Computed values

TiO₂ in its rutile form, (001) epi film at 25% of full lattice-matching strain to WO₂, sp. gr. I4̄, ideal rutile coordinates with a ≤ b by LDA (remark: not checked against measurements; its symmetry isn't settled) -> cell parameter a 4.629 Å, lattice constant b 4.629 Å, unit-cell dimension c 2.890 Å, volume per formula unit 30.96 Å3
gas-phase dissociative electron attachment e⁻ + V(NEtMe) → V⁻ + NEtMe by PBE0-D3(BJ)//ωB97X-D3(BJ) (remark: not checked against measurements) -> thermochemical threshold at 0 K 2.48 eV